First-principles data

Task: estimate the TASK on r²SCAN geometries result for CdTe (F-43m) with N on 6.25% of the Te sites (9.0×10²⁰ cm⁻³) (periodic array of neutral dopants, at the undoped r2SCAN+rVV10 lattice, no spin-orbit coupling) (remark: not checked against measurements).
Answer: M_rms·V_cell for dopant scattering of holes (q = 0.68 Å⁻¹, states 0.19 eV from Ev) 25 eV Å³

Q: What does HSE06 on r²SCAN geometries give for Si3Ge (P-4m2) with Tl on 4.17% of the Si sites (1.5×10²¹ cm⁻³) (ordered alloy, periodic array of neutral dopants, site beside 2 Si and 2 Ge, at the undoped r2SCAN lattice, site symmetry mm2, no spin-orbit coupling) (remark: not checked against measurements; another form is close in energy, and other methods may prefer it)?
A: The M_rms·V_cell for dopant scattering of holes (q = 0.81 Å⁻¹, states 0.34 eV from Ev) is 190 eV Å³.